Compound	Space group	Case	Functional	Remark	Result
m-HfO2	-	scandium–silicon complex (ScHf–SiHf), q = 0, S = 1/2, approximately C1 symmetry	r2SCAN on HSE06 geometries	a lower, rearranged state exists	net spin on all the Hf atoms -0.02 electrons; net spin on all the O atoms 1.02 electrons; net spin on all the Sc atoms 0.00 electrons; net spin on all the Si atoms 0.00 electrons
HfO4Zr	No. 7	platinum dopant on a hafnium site (PtHf), polar orthorhombic phase, alternating Hf/Zr (001) layers, charge state -3, S = 1/2, approximately C1 symmetry	PBEsol on HSE06 geometries	this charge is never the stable one	net spin on all the Hf atoms 0.01 electrons; net spin on all the O atoms 0.36 electrons; net spin on all the Pt atoms 0.59 electrons; net spin on all the Zr atoms 0.04 electrons